DFT results

Within GW (G0W0 from PBEsol), gallium arsenide (+3% (001) biaxial strain, out-of-plane dimension fixed) is found to have a theoretical band gap of 0.0 eV. Measurements on unstrained GaAs (zincblende, F-43m) find a band gap of 1.5 eV.